DFT results

Calculations on Sr2Ir3Al9 (space group Cmcm) with DFT (r2SCAN) yield an Ir 5d PDOS per atom integrated over occupied states of 8.2, an occupied Ir 5d band centre relative to E_F of -3.04 eV, an Al 3p PDOS per atom integrated over occupied states of 2.2 and an occupied Al 3p band centre relative to E_F of -3.40 eV. Calculations on La5AlS4 (space group I4/m) with r2SCAN+rVV10 yield a La 5d PDOS per atom integrated over occupied states of 2.1, an occupied La 5d band centre relative to E_F of -2.85 eV, a La 4f PDOS per atom integrated over occupied states of 0.2, an occupied La 4f band centre relative to E_F of -2.32 eV, an Al 3p PDOS per atom integrated over occupied states of 2.1 and an occupied Al 3p band centre relative to E_F of -0.88 eV. Calculations on GaIn2YBr6 (space group R3) with r2SCAN+rVV10 yield a Ga 4p PDOS per atom integrated over occupied states of 0.9, a Br 4p PDOS per atom integrated over occupied states of 5.4 and a DOS-weighted average of E − E_VBM over occupied Br 4p states of -2.38 eV. With DFT (r2SCAN), we obtain for Sn4Pd2Ba3 (space group C2/m) a Ba 5p PDOS per atom integrated over occupied states of 6.0, an occupied Ba 5p band centre relative to E_F of -13.75 eV, a Pd 4d PDOS per atom integrated over occupied states of 9.5, an occupied Pd 4d band centre relative to E_F of -2.72 eV, a Sn 5s PDOS per atom integrated over occupied states of 1.6 and an occupied Sn 5s band centre relative to E_F of -7.14 eV.